Computed values

methylated a-SiO2 (SiOCH model) with 2.8 Si-CH3 and 1.4 OH per nm², reaction Ru(tmm)(CO)3 → Ru(tmm)(CO)2* + CO (Ru(tmm)(CO)3 = tricarbonyl(trimethylenemethane)ruthenium) at a full inhibitor layer of octylphosphonic acid (bound by OctPO3H2 + OH* → PC8H18O3* + H2O; 0.7 per nm²), 1.45 nm² supercell, gas pressure 10 Pa; transition-state theory on r2SCAN+rVV10 (remark: not checked against measurements; a spectator ligand has slipped on or left its metal; from a constrained structure, not a true saddle; one patch of a glass that a learned potential made; the constraint may raise the top; the slab may have a lower form; the true top may be higher; with estimated vibrations); log10 of the frequency factor for reaction of the adsorbed molecule in s⁻¹ at 250 °C 13.1; log10 k_fwd (k_fwd in s⁻¹, adsorbed reactant) at 250 °C -10.0
bare Ru(0001) surface, reaction AlMe2(OiPr) → AlMe(OiPr)* + Me* (AlMe2(OiPr) = isopropoxodimethylaluminium) at a full inhibitor layer of acetic acid (bound by AcOH → C2H3O2* + ½ H2; 7.6 per nm²), less one molecule per cell,, 1.57 nm² supercell, gas pressure 10 Pa; transition-state theory on r2SCAN+rVV10 (remark: not checked against measurements; from a constrained structure, not a true saddle; with estimated vibrations); log10 of the frequency factor for reaction of the adsorbed molecule in s⁻¹ at 250 °C 13.1; log10 k_fwd (k_fwd in s⁻¹, adsorbed reactant) at 250 °C 5.2
amorphous Si3N4 with surface densities of 4.3 NH2 and 4.3 NH per nm², reaction [CH3O3S]* + HfCp(NMe2)3 → NMe2* + [CH3O3S]Hf(C5H5)(NMe2)2 (HfCp(NMe2)3 = (cyclopentadienyl)tris(dimethylamido)hafnium) at a full inhibitor layer of methanesulfonic acid (bound by MeSO3H + NH2* → CH3SO3* + NH3; 3.4 per nm²), less one molecule per cell,, 1.16 nm² supercell, gas pressure 10 Pa; transition-state theory on r2SCAN+rVV10 (remark: not checked against measurements; a higher saddle may lie on the way; an unconfirmed saddle; its edge-sharing tetrahedra may be unusually reactive; one patch of a glass that a learned potential made; the slab has a lower form; with estimated vibrations); log10 of the frequency factor for reaction of the adsorbed molecule in s⁻¹ at 250 °C 11.0; log10 k_fwd (k_fwd in s⁻¹, adsorbed reactant) at 250 °C -19.5